With DFT-r2SCAN, we obtain for TaReSi₄ (P4/mmm) an enthalpy of formation of -0.35 eV atom⁻¹. Calculations on Ba₃Al₂Ge₄ (P31m) with DFT-r2SCAN yield an enthalpy of formation of -0.56 eV atom⁻¹. With DFT-r2SCAN, we obtain for Mo₃O₇F₂ (Ama2) an enthalpy of formation of -2.29 eV atom⁻¹. With HSEsol, we obtain for BaScHfSbS₆ (Pc) an enthalpy of formation of -1.60 eV atom⁻¹. With DFT-r2SCAN, we obtain for W₂Tc₅Ge₂ (I4mm) an enthalpy of formation of -0.04 eV atom⁻¹. Calculations on LaMg₂TaN₄ (P3₁21) with DFT-PBEsol yield an enthalpy of formation of -1.18 eV atom⁻¹. Calculations on FeAlF₅ (Immm) with r2SCAN+U yield an enthalpy of formation of -3.29 eV atom⁻¹. With DFT-r2SCAN, we obtain for Hg₂In₄Bi (P1̄) an enthalpy of formation of 0.01 eV atom⁻¹. With r2SCAN+rVV10, we obtain for Li₃ScTiV₃Co₅Ge₅ (Cm) an enthalpy of formation of -0.42 eV atom⁻¹. With DFT-r2SCAN, we obtain for Na2O2 (P-62m) an enthalpy of formation of -1.20 eV atom⁻¹. Experiment gives it a formation enthalpy of -513.2 kJ/mol (hexagonal, 298 K). With DFT-r2SCAN, we obtain for CsTlZrTe2Se (P21/c) an enthalpy of formation of -1.11 eV atom⁻¹. Calculations on Ca₃CdO₄ (I4/mmm) with DFT-r2SCAN yield an enthalpy of formation of -2.74 eV atom⁻¹. Calculations on CsRbIr2Ta2O12 (Imm2) with DFT-r2SCAN yield an enthalpy of formation of -1.91 eV atom⁻¹. Calculations on FeCoNiCu (Pmmm) with DFT-r2SCAN yield an enthalpy of formation of 0.01 eV atom⁻¹. With r2SCAN+rVV10, we obtain for CdGeTe₂ (P3m1) an enthalpy of formation of -0.22 eV atom⁻¹. With DFT-r2SCAN, we obtain for ordered Cu₂Cd₀.₅Zn₀.₅O₄ (P2/c) an enthalpy of formation of -0.85 eV atom⁻¹. With DFT-r2SCAN, we obtain for Zr₂Nb₂C₃O (R3̄m) an enthalpy of formation of -1.29 eV atom⁻¹. With DFT-r2SCAN, we obtain for PaTcGe (P4/nmm) an enthalpy of formation of -0.45 eV atom⁻¹. Calculations on lanthanum orthoniobate (LaNbO₄) (Cmc2₁) with r2SCANh yield an enthalpy of formation of -3.42 eV atom⁻¹. With r2SCAN+rVV10, we obtain for SiTeS (I2₁2₁2₁) an enthalpy of formation of -0.37 eV atom⁻¹. With DFT-r2SCAN, we obtain for CaGa2O4 (P21/c) an enthalpy of formation of -2.46 eV atom⁻¹. Calculations on SrAlSn (P6̄m2) with DFT-r2SCAN yield an enthalpy of formation of -0.51 eV atom⁻¹. With r2SCAN+rVV10, we obtain for Ge₂Te₃ (R3̄) an enthalpy of formation of -0.03 eV atom⁻¹. Calculations on NaAlCr4O8 (F-43m) with r2SCAN+U yield an enthalpy of formation of -2.48 eV atom⁻¹. Calculations on InGa3N4 (P63mc) with DFT-r2SCAN yield an enthalpy of formation of -0.49 eV atom⁻¹. Calculations on ordered Hf₀.₂₅Ti₀.₇₅N (Pm3̄m) with DFT-r2SCAN yield an enthalpy of formation of -1.90 eV atom⁻¹. With DFT-r2SCAN, we obtain for CoNi₃Si₈ (Pm3̄m) an enthalpy of formation of -0.41 eV atom⁻¹. Calculations on MgAl₂ (P6₃/mmc) with DFT-r2SCAN yield an enthalpy of formation of -0.01 eV atom⁻¹. Calculations on KNa₈V₃O₃S₉ (P2₁) with DFT-HSE06 yield an enthalpy of formation of -1.47 eV atom⁻¹. With r2SCAN+rVV10, we obtain for Cs₂SnSb₂ (Ibam) an enthalpy of formation of -0.52 eV atom⁻¹. Calculations on RaTaO₃ (Pm3̄m) with DFT-r2SCAN yield an enthalpy of formation of -3.03 eV atom⁻¹. Calculations on SrCuSF (P4/nmm) with DFT-r2SCAN yield an enthalpy of formation of -2.31 eV atom⁻¹.